Relaxed structures from a DFT study of Hf on Si's site at the perfect screw dislocation in Si (Fd-3m)

They can include metastable forms and reference structures, such as a clean host or a free molecule. Learned potentials proposed many of the starting structures, and made any amorphous part.

The defect in the dipole's cell (HfSi575), relaxed in r2SCAN:
576
Lattice="20.3435 -18.8596 1.9249 19.8426 18.8596 -1.9245 0 0 15.3992" pbc="T T T"
Si 28.893 9.819 -0.95
Si 13.284 8.965 -0.699
Si 26.662 9.066 -0.735
Si 13.28 6.608 -0.633
Si 15.503 9.773 -0.555
Si 24.41 13.01 -0.572
Si 17.766 5.875 -0.466
Si 24.45 5.919 -0.539
Si 19.985 6.682 -0.456
Si 19.975 9.038 -0.495
Si 22.197 9.843 -0.536
Si 15.5 12.132 -0.519
Si 22.188 12.202 -0.481
Si 17.719 12.934 -0.44
Si 17.794 3.521 -0.329
Si 17.693 15.29 -0.302
Si 19.904 16.105 -0.282
Si 13.569 -0.452 0.045
Si 15.735 0.362 -0.037
Si 39.04 0.39 0.021
Si 19.834 18.457 -0.03
Si 5.588 0.441 0.087
Si 28.995 0.378 0.323
Si 32.33 0.549 0.296
Si 24.647 -3.507 0.383
Si 13.503 -2.809 0.358
Si 5.483 2.785 0.362
Si 34.581 3.565 0.44
Si 26.864 -2.694 0.525
Si 11.317 -3.698 0.646
Si 32.362 2.858 0.643
Si 7.716 3.506 0.609
Si 11.306 -6.017 0.722
Si 7.711 5.88 0.701
Si 29.146 -6.666 0.825
Si 30.021 6.674 0.857
Si 30.023 9.033 0.927
Si 9.055 -6.682 1.048
Si 9.926 6.649 1.045
Si 9.927 9.012 0.963
Si 31.373 -5.915 1.187
Si 27.784 3.634 1.202
Si 27.778 5.967 1.151
Si 12.166 9.747 1.189
Si 25.548 9.85 1.234
Si 31.369 -3.545 1.292
Si 12.204 2.677 1.346
Si 14.412 5.84 1.337
Si 25.544 12.215 1.302
Si 6.758 -2.664 1.383
Si 16.634 6.644 1.433
Si 23.329 6.704 1.395
Si 16.627 9.001 1.386
Si 23.321 9.063 1.37
Si 18.848 9.805 1.43
Si 14.381 12.915 1.396
Si 4.54 -3.487 1.506
Si 33.586 -2.772 1.534
Si 25.588 2.778 1.51
Si 14.427 3.483 1.484
Si 21.109 5.903 1.474
Si 18.837 12.161 1.478
Si 21.055 12.967 1.468
Si 10.282 -0.548 1.604
Si 18.92 2.736 1.628
Si 21.132 3.546 1.6
Si 21.023 15.322 1.614
Si 25.544 0.418 1.795
Si 16.783 -0.43 1.944
Si 23.366 -0.382 1.894
Si 2.185 0.416 1.916
Si 12.403 0.354 1.88
Si 18.991 0.385 1.887
Si 33.572 -0.43 1.962
Si 6.669 -0.34 2.033
Si 35.766 0.386 1.986
Si 19.153 -16.118 2.197
Si 21.366 -15.305 2.211
Si 21.283 -3.534 2.199
Si 16.833 -2.782 2.179
Si 23.493 -2.723 2.24
Si 21.347 -12.949 2.338
Si 19.097 -6.687 2.336
Si 21.314 -5.886 2.342
Si 14.62 -3.585 2.288
Si 35.679 2.733 2.306
Si 4.359 3.573 2.289
Si 16.91 -12.18 2.386
Si 23.566 -12.148 2.409
Si 16.892 -9.831 2.43
Si 23.567 -9.79 2.438
Si 19.111 -9.039 2.383
Si 14.633 -5.939 2.421
Si 14.692 -12.954 2.486
Si 25.793 -6.628 2.503
Si 10.151 -2.77 2.513
Si 12.416 -9.084 2.63
Si 25.787 -8.984 2.572
Si 12.417 -6.736 2.634
Si 28.046 -3.496 2.562
Si 31.156 3.567 2.642
Si 28.031 -5.864 2.691
Si 8.811 2.865 2.656
Si 31.155 5.912 2.737
Si 28.827 0.565 2.821
Si 8.705 0.56 2.934
Si 28.894 9.834 2.905
Si 7.933 -5.863 3.039
Si 11.06 5.844 3.038
Si 32.517 -6.764 3.107
Si 28.914 2.875 3.076
Si 26.666 6.712 3.13
Si 26.665 9.07 3.133
Si 7.942 -3.495 3.159
Si 30.252 -2.767 3.215
Si 11.061 3.479 3.179
Si 13.289 6.62 3.224
Si 13.285 8.978 3.157
Si 24.444 5.928 3.315
Si 15.506 9.777 3.296
Si 22.194 9.837 3.31
Si 15.5 12.136 3.331
Si 24.406 12.999 3.267
Si 24.463 3.572 3.429
Si 17.76 5.868 3.38
Si 19.98 6.676 3.389
Si 19.972 9.033 3.353
Si 22.185 12.195 3.366
Si 17.718 12.938 3.413
Si 34.708 -3.584 3.452
Si 3.389 -2.718 3.489
Si 15.567 2.697 3.467
Si 22.25 2.767 3.544
Si 17.784 3.511 3.516
Si 36.923 -2.781 3.568
Si 17.692 15.294 3.554
Si 19.902 16.107 3.576
Si 26.781 -0.337 3.696
Si 3.232 -0.379 3.831
Si 20.102 -0.4 3.838
Si 36.907 -0.429 3.848
Si 15.607 0.356 3.821
Si 22.291 0.416 3.796
Si 13.381 -0.458 3.927
Si 5.399 0.435 3.904
Si 32.515 0.379 3.948
Si 39.102 0.39 3.871
Si 19.84 18.456 3.862
Si 22.491 -16.094 4.11
Si 17.952 -3.564 4.12
Si 20.162 -2.751 4.092
Si 30.395 -0.547 4.149
Si 18.05 -15.328 4.164
Si 24.64 -3.485 4.226
Si 13.49 -2.801 4.207
Si 5.469 2.793 4.214
Si 18.019 -12.972 4.291
Si 24.687 -12.933 4.336
Si 20.238 -12.171 4.276
Si 20.228 -9.814 4.311
Si 22.449 -9.013 4.349
Si 15.759 -6.713 4.335
Si 22.442 -6.654 4.292
Si 17.977 -5.917 4.255
Si 26.86 -2.664 4.338
Si 34.531 3.507 4.285
Si 15.765 -9.067 4.372
Si 24.665 -5.848 4.383
Si 32.31 2.707 4.439
Si 13.551 -12.209 4.459
Si 26.91 -12.153 4.504
Si 13.546 -9.863 4.514
Si 26.911 -9.798 4.513
Si 11.257 -3.522 4.46
Si 7.655 3.682 4.495
Si 11.265 -5.895 4.558
Si 7.669 6 4.566
Si 29.149 -6.692 4.679
Si 30.014 6.688 4.716
Si 29.142 -9.049 4.757
Si 9.93 9.016 4.813
Si 30.018 9.043 4.781
Si 9.049 -6.663 4.906
Si 9.923 6.659 4.89
Si 31.402 -6.028 5.008
Si 27.795 5.915 5.021
Si 31.41 -3.706 5.078
Si 27.796 3.551 5.09
Si 12.165 9.753 5.054
Si 25.533 9.871 5.081
Si 6.766 -2.696 5.205
Si 12.215 2.647 5.224
Si 14.414 5.825 5.189
Si 23.319 6.708 5.246
Si 16.629 8.996 5.234
Si 23.315 9.065 5.22
Si 25.53 12.225 5.154
Si 4.544 -3.503 5.345
Si 14.437 3.464 5.342
Si 21.101 5.906 5.323
Si 16.636 6.637 5.285
Si 18.851 9.803 5.281
Si 18.842 12.162 5.328
Si 14.381 12.907 5.253
Si 21.062 12.969 5.319
Si 33.591 -2.81 5.387
Si 25.576 2.79 5.359
Si 21.124 3.551 5.448
Si 8.683 0.529 5.456
Si 18.911 2.738 5.474
Si 21.031 15.326 5.464
Si 25.653 0.439 5.611
Si 6.562 -0.373 5.74
Si 16.78 -0.432 5.749
Si 23.438 -0.372 5.73
Si 18.97 0.386 5.714
Si 33.661 -0.456 5.769
Si 2.199 0.414 5.824
Si 35.826 0.364 5.816
Si 12.301 0.323 5.875
Si 19.175 -16.119 6.049
Si 16.825 -2.781 6.021
Si 21.384 -15.311 6.062
Si 14.615 -3.587 6.134
Si 21.286 -3.529 6.05
Si 23.499 -2.714 6.092
Si 35.679 2.708 6.138
Si 4.358 3.571 6.147
Si 21.359 -12.955 6.189
Si 16.891 -12.2 6.239
Si 19.104 -9.045 6.236
Si 19.095 -6.689 6.19
Si 21.314 -5.884 6.194
Si 14.67 -12.997 6.344
Si 23.576 -12.154 6.26
Si 16.883 -9.844 6.283
Si 23.568 -9.799 6.287
Si 25.785 -6.657 6.346
Si 14.633 -5.94 6.263
Si 25.794 -9.019 6.415
Si 12.409 -6.718 6.438
Si 28.002 -3.513 6.379
Si 8.819 2.752 6.362
Si 12.409 -9.072 6.456
Si 28.01 -5.878 6.53
Si 10.161 -2.88 6.508
Si 31.123 3.497 6.462
Si 31.137 5.866 6.571
Si 30.351 -0.587 6.651
Si 10.265 -0.575 6.782
Si 28.888 9.83 6.758
Si 7.916 -5.86 6.899
Si 30.245 -2.898 6.912
Si 11.043 5.84 6.881
Si 32.512 -6.759 6.981
Si 7.913 -3.495 7.038
Si 28.891 2.8 7.018
Si 11.029 3.474 7.002
Si 26.649 6.741 6.951
Si 13.286 8.955 7.003
Si 26.654 9.086 6.967
Si 13.282 6.601 7.069
Si 15.505 9.764 7.145
Si 24.412 13.005 7.129
Si 17.768 5.875 7.235
Si 24.439 5.93 7.161
Si 19.988 6.68 7.246
Si 19.976 9.037 7.207
Si 22.198 9.841 7.165
Si 15.503 12.122 7.179
Si 22.189 12.2 7.221
Si 34.707 -3.597 7.307
Si 3.407 -2.722 7.335
Si 15.586 2.705 7.329
Si 24.452 3.575 7.282
Si 17.718 12.933 7.264
Si 36.914 -2.786 7.426
Si 22.24 2.769 7.39
Si 17.798 3.521 7.374
Si 17.686 15.29 7.406
Si 19.898 16.103 7.425
Si 26.612 -0.381 7.64
Si 32.365 0.315 7.622
Si 22.277 0.416 7.613
Si 3.36 -0.38 7.702
Si 13.572 -0.449 7.747
Si 20.074 -0.401 7.671
Si 36.867 -0.438 7.724
Si 15.739 0.364 7.667
Si 39.055 0.385 7.736
Si 19.818 18.453 7.694
Si 5.587 0.438 7.792
Si 28.711 0.574 7.833
Si 20.154 -2.751 7.939
Si 22.49 -16.093 7.975
Si 18.045 -15.335 8.005
Si 17.943 -3.561 7.967
Si 18.017 -12.98 8.136
Si 20.235 -12.177 8.12
Si 22.436 -6.665 8.141
Si 17.967 -5.917 8.104
Si 24.631 -3.508 8.073
Si 13.504 -2.807 8.059
Si 5.482 2.782 8.065
Si 34.517 3.474 8.112
Si 24.69 -12.933 8.197
Si 20.225 -9.822 8.158
Si 15.754 -9.074 8.222
Si 22.445 -9.021 8.196
Si 15.748 -6.718 8.185
Si 24.657 -5.867 8.228
Si 26.846 -2.7 8.198
Si 32.297 2.648 8.241
Si 13.527 -12.217 8.304
Si 11.318 -3.695 8.347
Si 7.716 3.504 8.31
Si 26.904 -12.136 8.403
Si 13.526 -9.854 8.359
Si 26.906 -9.787 8.39
Si 11.306 -6.012 8.425
Si 7.709 5.877 8.401
Si 29.14 -6.689 8.521
Si 29.142 -9.049 8.607
Si 30.017 6.676 8.56
Si 30.024 9.036 8.63
Si 9.925 6.644 8.745
Si 9.923 9.006 8.663
Si 9.053 -6.674 8.753
Si 31.368 -5.957 8.852
Si 31.359 -3.604 8.916
Si 27.75 3.701 8.916
Si 27.761 6.017 8.859
Si 12.161 9.743 8.885
Si 25.548 9.85 8.945
Si 12.205 2.678 9.047
Si 14.412 5.841 9.042
Si 25.545 12.214 9.007
Si 6.759 -2.664 9.084
Si 16.635 6.643 9.135
Si 23.33 6.705 9.103
Si 16.628 8.999 9.088
Si 23.321 9.063 9.074
Si 18.849 9.804 9.132
Si 14.374 12.895 9.092
Si 4.541 -3.491 9.207
Si 33.565 -2.821 9.23
Si 25.569 2.795 9.208
Si 14.428 3.484 9.188
Si 21.11 5.902 9.179
Si 18.837 12.16 9.18
Si 21.055 12.966 9.17
Si 10.284 -0.546 9.304
Si 18.923 2.736 9.333
Si 21.137 3.546 9.31
Si 21.022 15.32 9.315
Si 25.48 0.433 9.497
Si 33.455 -0.476 9.558
Si 23.32 -0.383 9.594
Si 2.174 0.412 9.63
Si 12.405 0.355 9.582
Si 18.996 0.386 9.599
Si 35.676 0.351 9.65
Si 16.787 -0.429 9.651
Si 6.671 -0.34 9.735
Si 19.156 -16.122 9.901
Si 21.366 -15.308 9.914
Si 21.276 -3.54 9.897
Si 16.835 -2.782 9.882
Si 23.484 -2.724 9.936
Si 21.346 -12.953 10.04
Si 19.088 -6.699 10.035
Si 21.305 -5.894 10.041
Si 14.621 -3.584 9.989
Si 35.644 2.7 9.987
Si 4.356 3.57 9.991
Si 16.881 -12.218 10.083
Si 23.565 -12.152 10.11
Si 16.876 -9.859 10.129
Si 23.562 -9.796 10.138
Si 19.097 -9.056 10.082
Si 14.633 -5.939 10.122
Si 14.657 -13.021 10.178
Si 25.782 -6.641 10.199
Si 28.011 -3.521 10.232
Si 10.152 -2.768 10.215
Si 12.415 -9.082 10.331
Si 25.781 -8.993 10.271
Si 12.418 -6.735 10.335
Si 28.725 0.61 10.263
Si 31.158 3.482 10.282
Si 28.016 -5.883 10.38
Si 8.812 2.866 10.356
Si 31.156 5.85 10.41
Si 8.707 0.561 10.635
Si 28.895 9.833 10.608
Si 7.933 -5.86 10.744
Si 28.908 2.873 10.749
Si 11.059 5.846 10.739
Si 32.505 -6.769 10.796
Si 30.232 -2.843 10.809
Si 26.668 9.068 10.848
Si 7.943 -3.493 10.861
Si 11.061 3.481 10.88
Si 13.285 6.629 10.926
Si 26.674 6.708 10.859
Si 13.279 8.99 10.861
Si 24.45 5.926 11.024
Si 15.504 9.777 10.997
Si 22.194 9.836 11.014
Si 15.495 12.134 11.032
Si 24.407 12.998 10.97
Si 34.693 -3.611 11.145
Si 24.476 3.57 11.147
Si 17.761 5.868 11.083
Si 19.981 6.675 11.093
Si 19.973 9.032 11.055
Si 22.186 12.194 11.068
Si 17.713 12.939 11.112
Si 3.389 -2.72 11.19
Si 15.568 2.697 11.169
Si 17.785 3.511 11.22
Si 36.897 -2.785 11.273
Si 26.778 -0.334 11.347
Si 22.261 2.766 11.255
Si 17.683 15.296 11.251
Si 19.896 16.108 11.274
Si 30.234 -0.593 11.44
Si 3.234 -0.38 11.535
Si 15.609 0.356 11.525
Si 22.311 0.415 11.525
Si 19.818 18.457 11.549
Si 13.382 -0.457 11.629
Si 20.116 -0.4 11.554
Si 36.797 -0.432 11.556
Si 32.406 0.334 11.587
Si 5.401 0.436 11.606
Si 39.026 0.379 11.579
Si 22.487 -16.097 11.814
Si 17.956 -3.567 11.821
Si 20.167 -2.752 11.796
Si 18.021 -15.347 11.856
Si 24.639 -3.488 11.919
Si 13.491 -2.8 11.907
Si 5.47 2.794 11.915
Si 18.003 -12.989 11.987
Si 24.685 -12.936 12.037
Si 20.225 -12.182 11.973
Si 20.22 -9.823 12.01
Si 22.442 -9.019 12.047
Si 15.758 -6.722 12.034
Si 22.437 -6.659 11.99
Si 17.976 -5.921 11.955
Si 26.857 -2.662 12.015
Si 34.507 3.485 11.972
Si 13.539 -12.235 12.147
Si 15.759 -9.079 12.07
Si 24.659 -5.853 12.08
Si 32.286 2.671 12.131
Si 26.909 -12.156 12.204
Si 13.541 -9.881 12.209
Si 26.908 -9.802 12.212
Si 11.258 -3.521 12.16
Si 7.656 3.684 12.196
Si 11.266 -5.895 12.259
Si 7.67 6.002 12.267
Si 29.138 -6.694 12.375
Si 30.028 6.657 12.4
Si 29.138 -9.051 12.456
Si 9.929 9.024 12.514
Si 30.023 9.02 12.471
Si 9.051 -6.664 12.608
Si 9.923 6.666 12.591
Si 31.391 -6.028 12.695
Si 27.823 5.861 12.731
Si 31.354 -3.703 12.765
Si 27.852 3.475 12.828
Si 12.158 9.778 12.758
Si 25.535 9.869 12.789
Si 6.767 -2.694 12.905
Si 12.214 2.647 12.924
Si 14.411 5.828 12.888
Si 16.627 8.998 12.936
Si 23.317 9.063 12.923
Si 25.531 12.224 12.858
Si 4.546 -3.504 13.045
Si 14.435 3.467 13.04
Si 21.104 5.904 13.026
Si 16.633 6.639 12.985
Si 23.323 6.705 12.951
Si 18.849 9.804 12.979
Si 18.841 12.162 13.025
Si 14.377 12.915 12.952
Si 21.061 12.971 13.016
Si 33.556 -2.848 13.076
Si 25.611 2.774 13.07
Si 8.686 0.531 13.155
Si 18.915 2.736 13.177
Si 21.129 3.549 13.153
Si 21.032 15.328 13.158
Si 25.754 0.431 13.342
Si 6.566 -0.372 13.439
Si 23.509 -0.372 13.448
Si 18.976 0.385 13.422
Si 33.508 -0.508 13.485
Si 16.784 -0.434 13.452
Si 2.185 0.414 13.517
Si 12.299 0.323 13.574
Si 35.697 0.365 13.552
Si 19.149 -16.128 13.745
Si 16.827 -2.783 13.721
Si 21.364 -15.32 13.759
Si 14.616 -3.59 13.833
Si 21.298 -3.527 13.752
Si 23.518 -2.715 13.798
Si 35.645 2.721 13.846
Si 4.355 3.573 13.844
Si 21.347 -12.964 13.886
Si 16.88 -12.212 13.935
Si 19.1 -9.049 13.935
Si 19.096 -6.692 13.889
Si 21.317 -5.885 13.894
Si 14.656 -13.013 14.037
Si 23.567 -12.163 13.959
Si 16.878 -9.852 13.981
Si 23.559 -9.809 13.986
Si 25.77 -6.676 14.043
Si 14.633 -5.943 13.961
Hf 30.81 -0.646 14.027
Si 25.784 -9.033 14.115
Si 12.409 -6.725 14.135
Si 27.946 -3.538 14.075
Si 8.82 2.753 14.062
Si 12.409 -9.081 14.151
Si 27.987 -5.894 14.225
Si 10.161 -2.881 14.207
Si 31.15 3.487 14.185
Si 31.148 5.859 14.267
Si 10.264 -0.576 14.482
Si 7.917 -5.86 14.599
Si 11.043 5.844 14.58
Si 26.667 6.713 14.65
Si 32.499 -6.724 14.691
Si 7.913 -3.495 14.737
Si 30.175 -3.036 14.669
Si 11.03 3.477 14.701
Si 28.975 2.651 14.754
Si 34.697 -3.587 15.008
Si 3.407 -2.72 15.031
Si 15.584 2.703 15.025
Si 24.469 3.563 14.984
Si 36.908 -2.782 15.123
Si 22.253 2.764 15.091
Si 22.311 0.41 15.315
Si 3.362 -0.377 15.389
Si 20.097 -0.401 15.371
Si 26.786 -0.368 15.39
Si 36.843 -0.433 15.416
Si 20.161 -2.75 15.639
Si 22.484 -16.092 15.67
Si 18.026 -15.343 15.703
Si 17.948 -3.56 15.666
Si 18.008 -12.983 15.834
Si 20.228 -12.181 15.818
Si 22.439 -6.664 15.842
Si 17.97 -5.915 15.803
Si 24.689 -12.931 15.896
Si 20.223 -9.824 15.857
Si 15.757 -9.071 15.92
Si 22.444 -9.021 15.895
Si 15.75 -6.716 15.883
Si 24.662 -5.866 15.93
Si 13.534 -12.215 16.002
Si 26.906 -12.131 16.103
Si 13.528 -9.853 16.055
Si 26.91 -9.78 16.091
Si 29.146 -9.033 16.309
